First-principles data

Task: estimate the DFT (LDA) result for orthorhombic PdO2F (space group C222_1) (+3% (010) biaxial strain, out-of-plane dimension fixed).
Answer: DOS within ~0.2 eV of E_F 0.533 states/eV per atom

Q: What does LDA (VWN) give for rhombohedral MgLuPd4In2 (space group R-3m)?
A: The DOS within ~0.2 eV of E_F is 0.370 states/eV per atom.